Simulation summary

BaCu4Se4Tl [Cmmm, orthorhombic] by DFT (r2SCAN) => ρ 7.08 g/cc, energy relative to competing phases -5 meV/atom, cohesive energy (E_coh) 3.67 eV/atom, DOS at the Fermi level 0.63 per eV per atom
KN8Si4TaW [Pmc21, orthorhombic] by hybrid DFT (HSE06) => calculated minimum direct energy gap 0.92 eV
MgNa2O24Sc4Si8 [C2/m, monoclinic] by DFT (r2SCAN) => elastic shear modulus 53 GPa, E 131 GPa
O4SeTe [Cc, monoclinic] by hybrid DFT (HSE06) => calculated minimum direct energy gap 4.32 eV
BeHfO3 [R-3c] by r²SCAN, quasi-harmonic to first order => mean linear thermal expansion coefficient at 300 K from r2SCAN 2.7 10⁻⁶/K, mean α_L (r²SCAN, 300–1000 K) 4.0 10⁻⁶/K, r2SCAN Grüneisen parameter γ at 300 K 0.63, thermal pressure coefficient αK_T at 300 K calculated with r²SCAN 1.69 MPa/K
RuSeTe(100) surface [P213, cubic] by DFT (r2SCAN) => surface energy per unit area 0.95 J/m²
AuBeCuSiTe4 [I-4, tetragonal], temperature: 300 by Boltzmann equation in PET-MAD, on a structure that the potential relaxed and DFT didn't => MLIP-BTE fraction of phonon thermal conductivity arising from intermode tunneling at 300 K 12.57 %, proportion of heat-carrying phonon scattering due to 4-phonon interactions at 300 K (Peierls-Boltzmann equation, machine-learning force field) 23.7 %, cutoff MFP giving half of the total lattice thermal conductivity at 300 K by the BTE with a machine-learned force field 7.6 nm, a-axis lattice thermal conductivity at 300 K (BTE, machine-learned potential) 0.81 W m⁻¹ K⁻¹, b-axis lattice thermal conductivity at 300 K (machine-learned interatomic potential, phonon BTE) 0.81 W m⁻¹ K⁻¹, MLIP-based BTE lattice thermal conductivity along c at 300 K 0.67 W m⁻¹ K⁻¹
Al4MgN10Ti5 [P3m1, trigonal] by DFT (r2SCAN) => elastic shear modulus 113 GPa, E 293 GPa
N4NbTi4 [P3m1, trigonal] by DFT (r2SCAN) => net spin moment 0.00 μ_B/atom
Ag2Cu4Se7Ta2Te [Pm, monoclinic] by hybrid DFT (HSE06) => calculated E_g 2.06 eV
Be2Fe3Si3 [P4/mmm, tetragonal] by DFT-PBEsol => ρ 5.77 g/cc, energy relative to competing phases 50 meV/atom, DOS at the Fermi level 0.19 per eV per atom
InS [Pnnm, orthorhombic], temperature: 600, bands: hse06, carriers: electrons, doping: 19 by strained cells' levels (r²SCAN, without spin-orbit coupling) => deformation potential constant E_1 for electrons 3.0 eV